According to r2SCAN meta-GGA, an interstitial Rh atom in densified a-SiO2 (q = +3, average of the lowest-energy sites of the cells) (remark: the glass is a bond-switching model) has a Bader charge of Rh of 1.44 e and a net spin moment of 1 μB.
At the r2SCAN on r2SCAN+rVV10 geometries level, a surface Rh atom (bonded to 9 Rh, and to Ti and Br of the adsorbate; level with the adsorbate-free surface's top heavy atom; one of 4 alike) beside intact adsorbed TiBr4 on Rh(111) (clean surface) (adsorbate coverage of 1.01 per nm²) (remark: partly dissociated, with a bond stretched by over 18%) shows a Bader charge of Rh (ground state) of -0.20 e, a Bader charge of Rh (with the core hole, counting its charge) of -0.27 e and a range of the initial-state Rh 3d5/2 shifts over the like atoms (highest less lowest) of 0.15 eV.
According to r2SCAN meta-GGA, interstitial Rh in borosilicate glass at 4 B : 15 Si (+1 charge state, average over supercells) (remark: the glass is a bond-switching model) has a Bader charge of Rh (at the start of migration) of 0.76 e, a net spin moment (at the start of migration) of 2 μB, a distance from Rh to its nearest atom (at the start of migration) of 2.30 Å and a strain energy of the glass (at the start of migration) of 0.51 eV.
According to r2SCAN meta-GGA, Rh migration by the interstitial mechanism in NbN in P-6m2 has a Bader charge of Rh (in the lowest state) of -0.53 e, a magnetic moment of Rh (in the lowest state) of 0 μB, a relaxation volume (in the lowest state) of 22.8 Å³, a shortest Rh-N distance (in the lowest state) of 1.93 Å and a shortest Rh-Nb distance (in the lowest state) of 2.31 Å.
According to r2SCAN meta-GGA, Rh migration by the vacancy mechanism in Mo2C in Pbcn (on Mo's site, paired with a vacancy of Mo, axes a < c < b) has a Bader charge of Rh (in the lowest state) of -0.08 e, a magnetic moment of Rh (in the lowest state) of 0 μB, a relaxation volume (in the lowest state) of -5.5 Å³ and a shortest Rh-C distance (in the lowest state) of 2.06 Å.
According to r2SCAN meta-GGA, vacancy-mediated Rh diffusion in cubic hafnium(IV) carbide in Fm-3m, no. 225 (on the C sublattice, in a pair with one C vacancy) has a Bader charge of Rh (in the lowest state) of -1.58 e, a magnetic moment of Rh (in the lowest state) of 0 μB, a relaxation volume (in the lowest state) of 15.1 Å³ and a shortest Rh-Hf distance (in the lowest state) of 2.42 Å.
At the r2SCAN meta-GGA level, an added Rh atom in a-Hf2Si2O5N2 (+1 charge state, average over supercells) (remark: a learned potential made the glass) shows a Bader charge of Rh (at the transition state of migration) of 0.42 e, a net spin moment (at the transition state of migration) of 0.0 μB, a distance from Rh to its nearest atom (at the transition state of migration) of 2.04 Å and a strain energy of the glass (at the transition state of migration) of 1.18 eV.
According to r2SCAN meta-GGA, an added Rh atom in a-Al3O3N (q = -1, average of the lowest-energy sites of the cells) (remark: a learned potential made the glass) has a Bader charge of Rh of -0.90 e and a net spin moment of 0.0 μB.
According to r2SCAN meta-GGA, vacancy-mediated Rh diffusion in hexagonal tantalum disilicide in P6222, no. 180 (on the Si sublattice, in a pair with one Si vacancy) has a Bader charge of Rh (in the lowest state) of -0.81 e, a magnetic moment of Rh (in the lowest state) of 0 μB, a relaxation volume (in the lowest state) of 0.3 Å³, a shortest Rh-Si distance (in the lowest state) of 2.50 Å and a shortest Rh-Ta distance (in the lowest state) of 2.58 Å.
According to r2SCAN meta-GGA, a Rh-for-Si substitution in tetragonal tungsten silicide in I4/mmm, no. 139 has a Bader charge of Rh of -0.87 e, a magnetic moment of Rh of 0 μB, a relaxation volume of 4.9 Å³, a shortest Rh-Si distance of 2.47 Å and a shortest Rh-W distance of 2.67 Å.
According to r2SCAN meta-GGA, a Rh-for-Al substitution in tetragonal AlTiN2 in I41/amd, no. 141 (alloy with ordered site occupancies) has a Bader charge of Rh of 0.58 e, a magnetic moment of Rh of 1.31 μB, a relaxation volume of 5.6 Å³ and a shortest Rh-N distance of 2.18 Å.
According to r2SCAN meta-GGA, vacancy-mediated Rh diffusion in hexagonal tantalum(III) nitride in P-6m2, no. 187 (on the Ta sublattice, in a pair with one Ta vacancy) has a Bader charge of Rh (in the lowest state) of 0.32 e, a magnetic moment of Rh (in the lowest state) of 0 μB, a relaxation volume (in the lowest state) of -2.7 Å³ and a shortest Rh-N distance (in the lowest state) of 1.98 Å.